crystal  method  remark  single-path hop rate of a step-attached adatom along the step foot at 25 °C [s⁻¹]  single-path hop rate of a step-attached adatom along the step foot at 100 °C [s⁻¹]  single-path hop rate of a step-attached adatom along the step foot at 250 °C [s⁻¹]  single-path hop rate of a step-attached adatom along the step foot at 400 °C [s⁻¹]
single Cu adatom at a step along the close-packed direction of Cu(100)  transition-state theory on r2SCAN+rVV10  this method missed its lab check on barriers  980000  2.1e+07  6.7e+08  4.6e+09